With PBEsol + harmonic transition-state theory on rescaled r²SCAN geometries and vibrations, we obtain for helium diffusing interstitially in TiSi in Pnma (in the fastest direction, along [010], under 1 bar of He, as if the solution stayed dilute and no compound formed) (remark: not checked against measurements) a common logarithm of the permeability coefficient in atoms per metre per second at 100 °C of -39.1, a common logarithm of the permeability coefficient in atoms per metre per second at 400 °C of -14.7 and a common logarithm of the permeability coefficient in atoms per metre per second at 800 °C of -3.3. With PBEsol + harmonic transition-state theory on rescaled r²SCAN geometries and vibrations, we obtain for Cl migration by the interstitial mechanism in WSi2 in I4/mmm (in the fastest direction, within the (001) plane, under 1 bar of Cl2, as if the solution stayed dilute and no compound formed) (remark: not checked against measurements) a common logarithm of the permeability coefficient in atoms per metre per second at 100 °C of -116.0, a common logarithm of the permeability coefficient in atoms per metre per second at 400 °C of -56.4 and a common logarithm of the permeability coefficient in atoms per metre per second at 800 °C of -28.8. Calculations on sulfur diffusing interstitially in RuO2 in P42/mnm (in the fastest direction, nearly isotropic, under 1 bar each of H2S and H2, as if the solution stayed dilute and no compound formed) with r²SCAN + harmonic transition-state theory (remark: not checked against measurements; run without spin, though r2SCAN would give the crystal moments; a lower path may have been missed) yield a common logarithm of the permeability coefficient in atoms per metre per second at 100 °C of -52.6, a common logarithm of the permeability coefficient in atoms per metre per second at 400 °C of -20.5 and a common logarithm of the permeability coefficient in atoms per metre per second at 800 °C of -5.5. Calculations on oxygen diffusing interstitially in W2C in P-31m (in the fastest direction, within the (001) plane, under 1 bar of O2, as if the solution stayed dilute and no compound formed) with RPBE + harmonic transition-state theory on rescaled r²SCAN geometries and vibrations (remark: not checked against measurements) yield a common logarithm of the permeability coefficient in atoms per metre per second at 100 °C of 2.6, a common logarithm of the permeability coefficient in atoms per metre per second at 400 °C of 9.1 and a common logarithm of the permeability coefficient in atoms per metre per second at 800 °C of 12.1.